Calculations on a trigonal PtHfS₄(0001) slab in P-3m1, #164 with r2SCAN+rVV10 yield a surface energy per unit area of 0.17 J/m^2.
Calculations on NaLiV2Mo2O12 in C2/m with r2SCAN+rVV10 yield a bulk elastic modulus of 54 GPa.
With r2SCAN meta-GGA, we obtain for triclinic Gd₁₂Al₁₇Si₃O₄₅N₃ in P1, #1 a formation energy with respect to competing phases of 22 meV/atom and an atomisation energy per atom of 6.68 eV/atom.
Calculations on monoclinic Ba₃Si₆O₁₂N₂ in Cm, #8 with r2SCAN meta-GGA yield a bulk elastic modulus of 90 GPa.
With r2SCAN meta-GGA, we obtain for Tb6ThSe8 in Fm-3m a bulk elastic modulus of 75 GPa.
With r2SCAN+rVV10, we obtain for Mg3SiPo in R-3m a G of 18 GPa and a modulus of elasticity in tension of 45 GPa.
Calculations on monoclinic K₂NaSbO₄ in P2/c, #13 (ion: O, by: vacancy, directions: 1) with r2SCAN (on a learned potential's structures, which DFT didn't relax again where its forces were small, with any size correction from that potential's own relaxations) (remark: here with no correction for the supercell's size) yield a diffusion barrier of oxygen vacancies along the easiest route of 0.34 eV.
With RPBE, we obtain for a rhombohedral Pd₃S₂(10-11) slab in R32, #155 a surface energy per unit area of 0.32 J/m^2.